Computed values

| compound | case | functional | remark | energy referenced to the wurtzite polymorph [meV per formula unit] |
|---|---|---|---|---|
| zinc blende GaN co-doped with 2.08% Li and 4.17% Zr on the cation sites | σ = 0, single SQS configuration, Ga45Zr2LiN48 | r²SCAN+rVV10 | not checked against measurements | 25.0 |
| zinc-blende-type Ga0.75Sc0.25N alloyed with B at a cation fraction of 16.7% | σ = 0, single SQS configuration, Ga28Sc12B8N48 | GGA-PBEsol | not checked against measurements | 31.1 |
| zinc blende GaN co-doped with 25% Sr and 25% Sn on the cation sites | σ = 0, single SQS configuration, Ga24Sr12Sn12N48 | r²SCAN+rVV10 | not checked against measurements; a structure has almost no gap, so the k-mesh may be too coarse | 70.0 |
| zinc blende ZnO with Mg on 16.7% of the cation sites | stress-free, one quasi-random Zn40Mg8O48 cell | HSE06 on r²SCAN+rVV10 geometries | not checked against measurements | 27.9 |
| Sr-doped layered hexagonal ZnO (25% of cation sites, layers held flat) | σ = 0, single SQS configuration, Zn36Sr12O48 | DFT-LDA | not checked against measurements | 144.9 |
| B1-phase GaN with Zn occupying 4.17% and Nb occupying 2.08% of cation sites | σ = 0, single SQS configuration, Ga45Zn2NbN48 | r²SCAN+rVV10 | this method missed its lab check | 832.6 |
| sphalerite-type AlN with Hf occupying 6.25% of the cation sublattice and compensating vacancies occupying 2.08% of it | σ = 0, single SQS configuration, Al44Hf3N48 | HSE06 on r²SCAN+rVV10 geometries | not checked against measurements | 68.0 |
| zinc blende AlN co-doped with 12.5% Ca and 12.5% Ti on the cation sites | σ = 0, single SQS configuration, Al36Ca6Ti6N48 | HSE06 on r²SCAN+rVV10 geometries | not checked against measurements | 62.9 |
| Gd-doped rocksalt AlN with 8.33% of the cation sites substituted | σ = 0, single SQS configuration, Al44Gd4N48 | r²SCAN+rVV10 | this method missed its lab check | 379.3 |
| zinc-blende-type Al0.67Sc0.33N alloyed with La at a cation fraction of 12.5% | σ = 0, single SQS configuration, Al26Sc16La6N48 | GGA-PBEsol | not checked against measurements | 116.9 |
| zinc blende Al0.83Sc0.17N with In on 2.08% of the cation sites | stress-free, one quasi-random Al39Sc8InN48 cell | HSE06 on r²SCAN+rVV10 geometries | not checked against measurements | 74.7 |
| rock salt Al0.83Sc0.17N with La on 8.33% of the cation sites | stress-free, one quasi-random Al36Sc8La4N48 cell | DFT-LDA | the same calculation in r2SCAN+rVV10 missed its lab check | 228.1 |
| layered hexagonal phase of Al0.75Sc0.25N containing calcium at 4.17% and zirconium at 4.17% of the cation sites, constrained to stay flat | σ = 0, single SQS configuration, Al32Sc12Zr2Ca2N48 | r²SCAN | not checked against measurements | 108.2 |
| Si-doped layered hexagonal Al0.67Sc0.33N with charge-compensating cation vacancies (Si on 6.25%, vacancies on 2.08% of cation sites), layers held flat | σ = 0, single SQS configuration, Al28Sc16Si3N48 | HSE06 on r²SCAN+rVV10 geometries | not checked against measurements | 109.4 |
| layered hexagonal (held flat) GaN with Zn on 16.7% of the cation sites and Zr on 16.7% of the cation sites | stress-free, one quasi-random Ga32Zn8Zr8N48 cell | DFT-LDA | not checked against measurements | 269.2 |
| Ga-doped rocksalt Al0.75Sc0.25N with 8.33% of the cation sites substituted | σ = 0, single SQS configuration, Al32Sc12Ga4N48 | GGA-PBEsol | the same calculation in r2SCAN+rVV10 missed its lab check | 123.4 |
| zinc blende GaN co-doped with 16.7% Ca and 8.33% Ta on the cation sites | σ = 0, single SQS configuration, Ga36Ca8Ta4N48 | GGA-PBEsol | not checked against measurements | 83.3 |
| layered hexagonal (held flat) Al0.83Sc0.17N with In on 4.17% of the cation sites | stress-free, one quasi-random Al38Sc8In2N48 cell | GGA-PBEsol | not checked against measurements | 137.9 |
| In-doped rocksalt Ga0.75Sc0.25N with 2.08% of the cation sites substituted | σ = 0, single SQS configuration, Ga35Sc12InN48 | DFT-LDA | the same calculation in r2SCAN+rVV10 missed its lab check | 441.4 |
| zinc-blende-type Al0.67Sc0.33N alloyed with In at a cation fraction of 16.7% | σ = 0, single SQS configuration, Al24Sc16In8N48 | HSE06 on r²SCAN+rVV10 geometries | not checked against measurements | 96.1 |
| zinc-blende-type GaN alloyed with Lu at a cation fraction of 25% | σ = 0, single SQS configuration, Ga36Lu12N48 | r²SCAN+rVV10 | not checked against measurements | 63.5 |
| zinc blende Al0.75Sc0.25N co-doped with 2.08% Ca and 2.08% Hf on the cation sites | σ = 0, single SQS configuration, Al34Sc12HfCaN48 | r²SCAN | not checked against measurements | 114.7 |
| In-doped layered hexagonal GaN (4.17% of cation sites, layers held flat) | σ = 0, single SQS configuration, Ga46In2N48 | GGA-PBEsol | not checked against measurements | 462.0 |
| rock salt Al0.67Sc0.33N with Lu on 4.17% of the cation sites | stress-free, one quasi-random Al30Sc16Lu2N48 cell | DFT-LDA | the same calculation in r2SCAN+rVV10 missed its lab check | 17.1 |